First-principles data

- hydroxylated Al$_2$O$_3$(0001) of the α phase, with 15.3 bridging OH groups per nm², reaction O-SiH2(NEt2)* + H2O → O-SiH2(OH)* + HNEt2 (co-reactant's ligand exchange; following O-H* + SiH2(NEt2)2 → O-SiH2(NEt2)* + HNEt2; the grafted Si is bonded to one O of the surface), cell area 1.37 nm²: r²SCAN+rVV10 post-reaction HOMO level of the slab relative to E$_{vac}$ (any gaseous by-product removed) -6.06 eV, vacuum-referenced LUMO level of the slab after the step and desorption of any gaseous product -0.82 eV, shift in the cell's dipole toward the vacuum after the step and purge of any gaseous product, referenced to the pre-step surface -0.33 e Å
- low-cristobalite SiO$_2$(101) carrying 4.9 single silanol (≡Si–OH) sites per nm², etch step (*CH2)SiF(CH3)2 + HCl(g) → *CH3 + SiClF(CH3)2(g) (HCl breaking the last Si-C back bond), cell area 1.63 nm²: r²SCAN+rVV10 E$_{HOMO}$ of the reacted slab (E$_{vac}$ = 0, any gas product removed) -7.98 eV, E$_{LUMO}$ − E$_{vac}$ of the slab (after the step, any gaseous product desorbed) -1.35 eV, shift in the out-of-plane dipole per cell relative to the pre-step surface (positive toward vacuum, after reaction and loss of any volatile product) -0.18 e Å
- β-Si$_3$N$_4$(0001) (NH$_2$: 6.0 nm⁻², NH: 6.0 nm⁻²), etch step (*N)2(*NH)Si(OCH3) + H2O(g) → (*N)2(*NH)Si(OH) + CH3OH(g) (H2O replacing OCH3), cell area 1.50 nm²: r²SCAN+rVV10 E$_{HOMO}$ of the reacted slab (E$_{vac}$ = 0, any gas product removed) -4.49 eV, E$_{LUMO}$ − E$_{vac}$ of the slab (after the step, any gaseous product desorbed) -0.58 eV, shift in the out-of-plane dipole per cell relative to the pre-step surface (positive toward vacuum, after reaction and loss of any volatile product) -0.16 e Å
- H/Si(110) at a coverage of one H on every top-layer Si atom, etch step (*Si)(*SiH)2Si• + CH2F2(g) → (*Si)(*SiH)2SiF + CH2F(g) (the dangling bond taking F from CH2F2), cell area 1.25 nm²: r²SCAN+rVV10 (remark: its k-points omit Γ, so the gap may be too wide) slab valence band maximum (VBM) including surface states, relative to vacuum, before reaction -5.07 eV, E$_{LUMO}$ − E$_{vac}$ of the slab before reaction -3.87 eV, E$_{HOMO}$ of the reacted slab (E$_{vac}$ = 0, any gas product removed) -5.45 eV
- Si$_{0.5}$Ge$_{0.5}$(100)-2×1 with one H saturating the dangling bond of each dimer atom, etch step (*Ge)(*Si)(*SiH)GeH + HF(g) → (*Ge)(*Si)GeHF + *SiH2 (HF breaking the Ge-Si dimer bond), reacting Ge (pre-reaction bonds Ge–H 1.54, Ge–Si 2.40/2.46, Ge–Ge 2.44 Å), 2.46 Å bond broken, 1.22 nm² slab cell: r²SCAN+rVV10 (remark: its k-points omit Γ, so the gap may be too wide; one random arrangement of the alloy) slab valence band maximum (VBM) including surface states, relative to vacuum, before reaction -5.06 eV, E$_{LUMO}$ − E$_{vac}$ of the slab before reaction -3.38 eV
- OH-functionalized amorphous InGaZnO$_4$ (6.9 groups/nm²), reaction OH* + EtOH → OEt* + H2O (surface group's replacement), cell area 1.16 nm²: r²SCAN+rVV10 (remark: one patch of a glass that a learned potential made) post-reaction HOMO level of the slab relative to E$_{vac}$ (any gaseous by-product removed) -5.45 eV, vacuum-referenced LUMO level of the slab after the step and desorption of any gaseous product -3.61 eV, shift in the cell's dipole toward the vacuum after the step and purge of any gaseous product, referenced to the pre-step surface 0.26 e Å
- anatase TiO$_2$(101), bare, reaction N2H4 → NHNH2* + H* (dissociative adsorption), cell area 1.16 nm²: r²SCAN+rVV10 highest occupied orbital energy E$_{HOMO}$ of the unreacted slab (vacuum level at zero) -7.86 eV, vacuum-referenced LUMO level of the slab prior to the reaction -4.97 eV, change in the supercell dipole moment along the outward surface normal from the pre-reaction surface to the TS 0.73 e Å
- hydroxylated monoclinic HfO$_2$($\bar{1}$11), with 2.3 terminal OH and 2.3 bridging OH per nm², reaction O-H* + AlHMe2 → O-AlMe2* + H2 (first ligand exchange), cell area 1.31 nm²: r²SCAN+rVV10 highest occupied orbital energy E$_{HOMO}$ of the unreacted slab (vacuum level at zero) -7.02 eV, vacuum-referenced LUMO level of the slab prior to the reaction -2.18 eV, post-reaction HOMO level of the slab relative to E$_{vac}$ (any gaseous by-product removed) -6.56 eV, vacuum-referenced LUMO level of the slab after the step and desorption of any gaseous product -2.21 eV
- H/Ge(111) at a coverage of one H on every top-layer Ge atom, etch step (*Ge)SiHCl2 + HF(g) → *GeH + SiHCl2F(g) (HF breaking the last Si-Ge back bond), cell area 1.25 nm²: r²SCAN+rVV10 (remark: its k-points omit Γ, so the gap may be too wide) slab valence band maximum (VBM) including surface states, relative to vacuum, before reaction -4.91 eV, E$_{LUMO}$ − E$_{vac}$ of the slab before reaction -3.42 eV, E$_{HOMO}$ of the reacted slab (E$_{vac}$ = 0, any gas product removed) -4.69 eV